At the ωB97M-V//ωB97X-D3(BJ) level, gaseous SnH2(CO) (name: carbonyldihydridotin) shows a contribution of tin 5p atomic orbitals to the molecular orbital holding the excess electron in the dissociated anion of 100 % and a r.m.s. radius of the captured electron's orbital in the anion after dissociation of 2.2 Å.